When YMg₂Cu₉ (space group P6₃/mmc) (r2SCAN-relaxed structure) is calculated with r²SCAN with spin–orbit coupling, the product ρλ of resistivity and mean free path (constant mean free path, along a) is 20.0 ×10⁻¹⁶ Ω m², the product ρλ of resistivity and mean free path (constant mean free path, along c) is 7.89 ×10⁻¹⁶ Ω m² and the product ρλ of resistivity and mean free path (constant mean free path, from the conductivity's mean over directions) is 13.2 ×10⁻¹⁶ Ω m².